DFT results

When the gas-phase reaction RuO4 + Si(OH)3(Si(OH)3) → RuO2(OSi(OH)3)2 (second reactant: a molecular model of an oxygen vacancy, which is an Si-Si bond; surface modeled: silica) is calculated with ωB97M-V on a saddle from the learned potential OrbMol-v2 (remark: not checked against measurements; DFT didn't confirm this saddle), the transition-state electronic energy relative to the separated reactants (singlet path) is 2.1 kJ/mol.

When the etch reaction GaF3(s) + 2 HCl(g) → GaFCl2(g) + 2 HF(g) of bulk GaF3 (space group R-3c) is calculated with rev-vdW-DF2//r2SCAN+rVV10 (remark: only r2SCAN+rVV10 has a lab check's verdict), the overall reaction energy per atom removed is 1.45 eV.

When an O atom (neighbours Ga at 1.97 Å (which has 4 O), Zn at 1.98 Å (3 O), Zn at 1.98 Å (4 O), Zn at 2.06 Å (4 O); 2.48 Å from the defect) at an O vacancy (charge +1; the missing O was bonded to 2 In, 1 Ga and 1 Zn; nearest metals In at 1.9 Å, Zn at 2.2 Å, Ga at 2.3 Å, In at 2.8 Å and Zn at 3.7 Å) in amorphous In-Ga-Zn oxide (In:Ga:Zn = 2:1:3) is calculated with HSE06 on r2SCAN geometries (remark: a learned potential made the glass; this form is never the stable one in HSE06), the net s spin on the atom (in its PAW sphere) is 0.005 electrons and the net p spin on the atom (in its PAW sphere) is 0.041 electrons.

When Al vacancy in Al3Lu (space group Pm-3m) is calculated with r2SCAN + transition-state theory with r2SCAN vibrations (remark: this method missed its lab check on diffusion in compounds), the log10 of the defect's own diffusion coefficient in cm²/s at 300 °C is -9.8.

When the gas-phase silylation SiHCl3 + SiHCl3 → SiHCl2SiCl3 + HCl is calculated with PBE0-D3(BJ)//ωB97X-D3(BJ) (remark: not checked against measurements), the activation enthalpy at 298 K (from separated reactants, singlet path) is 247.7 kJ/mol.

We ran HSE06-D3(BJ)//r2SCAN+rVV10 with a ωB97M-V cluster correction on the etch step (*O)3SiF + CF4(g) → (*O)2SiF2 + *OCF3 (CF4 breaking the Si-O back bond) on α-cristobalite SiO2(101) with 4.9 F per nm² (1.63 nm² cell) (remark: r2SCAN+rVV10 missed its lab check on barriers) and found that its activation barrier (from the adsorbed state) is 3.64 eV, its transition-state energy (relative to the separated reactants) is 3.47 eV, its reverse barrier is 2.91 eV and its overall barrier (largest rise from any state to a later one) is 3.64 eV.

When Zr5NiSb3 (space group P63/mcm) (r2SCAN structure) is calculated with r2SCAN meta-GGA, the ballistic conductance per area (across the (0001) plane) is 0.623 ×10¹⁵ S/m², the ballistic conductance per area (across the (10-10) plane) is 0.269 ×10¹⁵ S/m², the ballistic conductance per area (across the (11-20) plane) is 0.270 ×10¹⁵ S/m² and the ballistic conductance per area (across the (10-11) plane) is 0.528 ×10¹⁵ S/m².

When randomly placed O atoms on N sites in TaN (space group P-6m2) (2.9 per 100 lattice sites, or 6% of the N sites) is calculated with GGA-PBEsol, the root-mean-square displacement of the atoms from their lattice sites is 0.01 Å and the largest principal strain against the perfect crystal at equal volume (in any cell, uncertain by up to 2 points) is 0.1 %.

When SnNi3 (space group Pmmn, orthorhombic) (with the a axis shorter than b) is calculated with r2SCAN meta-GGA (remark: not checked against measurements), the squared Drude plasma energy (along a) is 23.8 eV², the squared Drude plasma energy (along b) is 16.8 eV² and the squared Drude plasma energy (along c) is 21.5 eV².

We ran r2SCAN-D4//ωB97X-D3(BJ) on the gas-phase electron-impact dissociative ionization Co(NH2) + e⁻ → NH2⁺ + Co + 2e⁻ (remark: not checked against measurements) and found that its thermochemical threshold energy at 0 K is 13.86 eV.

We ran DD-RSH-CAM on P_Se in zinc-blende ZnSe (space group F-43m, cubic) (remark: a lower state may be missing; this method missed its lab check on levels) and found that its zero phonon line (electron capture at charge 0) is 2.34 eV, its relaxation energy (electron capture at charge 0) is 0.42 eV, its mean phonon energy (electron capture at charge 0) is 28 meV, its lower bound on the Huang Rhys factor (electron capture at charge 0) is 15.1, its classical barrier to nonradiative capture (electron capture at charge 0) is 2.17 eV and its emission peak if radiative (electron capture at charge 0) is 1.92 eV.

When the gas-phase DI channel e⁻ + OsO2F2 → 2e⁻ + OsOF2⁺ + O is calculated with PBE0-D3(BJ)//ωB97X-D3(BJ) (remark: not checked against measurements), the thermochemical threshold energy at 0 K is 14.44 eV.

When the 1/2⟨110⟩ 60° dislocation in Au (space group Fm-3m) (Burgers vector 1/2⟨110⟩, line along ⟨110⟩, glide plane (111), dipole array with cores 22 Å apart) is calculated with GGA-PBEsol (remark: not checked against measurements; the shear moduli aren't converged), the prelogarithmic elastic factor is 0.157 eV/Å.

When CH3NH2 adsorbed on Si/Ti-terminated C54-TiSi2(131) (axes a < b < c) is calculated with rev-vdW-DF2, the zero-point energy change on adsorption is 0.08 eV, the net Bader charge on the adsorbate is 0.04 e, the work function change on adsorption (one adsorbate per 1.11 nm²) is -0.77 eV and the highest harmonic wavenumber of the adsorbate is 3405 cm-1.

We ran transition-state theory on ωB97M(2)//PBE0-D3(BJ) on the gas-phase reaction SnMe3(NHiPr) → SnHMe3 + HN=CMe2 (remark: not checked against measurements) and found that its log10 of the high-pressure rate constant in s⁻¹ (200 °C) is -13.7, its log10 of the high-pressure rate constant in s⁻¹ (300 °C) is -8.9 and its log10 of the high-pressure rate constant in s⁻¹ (400 °C) is -5.6.

We ran PBE0-D3(BJ)//ωB97X-D3(BJ) on the gas-phase dissociative electron attachment e⁻ + Mo(NMe2)3 → Mo(NMe2)2 + NMe2⁻ (remark: not checked against measurements) and found that its thermochemical threshold energy at 0 K is 2.67 eV.